Simulation summary

Compound; Case; Theory; Remark; Result
substitutional Hf on the Ta site in amorphous Ta39Al14N47; sample mean, one value per site; DFT-r2SCAN; "not checked against measurements; a learned potential made the glass; sites were chosen for an easy hop of the host's atom"; "binding energy to a neighbouring Ta vacancy (positive if they attract) 0.15 eV; barrier to hop into a neighbouring Ta vacancy 1.10 eV; activation energy of the vacancy hop relative to Ta's own (barrier difference less binding) -0.52 eV"
substitutional Hf on the Ta site in amorphous Ru37Ta37N26; sample mean, one value per site; DFT-r2SCAN; "not checked against measurements; a learned potential made the glass; only 2 sites gave a value; sites were chosen for an easy hop of the host's atom"; "binding energy to a neighbouring Ta vacancy (positive if they attract) -0.09 eV; barrier to hop into a neighbouring Ta vacancy 1.17 eV; activation energy of the vacancy hop relative to Ta's own (barrier difference less binding) -0.24 eV"
substitutional Li on the Ta site in amorphous Ta50N32O18; sample mean, one value per site; DFT-r2SCAN; "not checked against measurements; a learned potential made the glass; sites were chosen for an easy hop of the host's atom"; "binding energy to a neighbouring Ta vacancy (positive if they attract) -0.34 eV; activation energy of the vacancy hop relative to Ta's own (barrier difference less binding) -0.89 eV"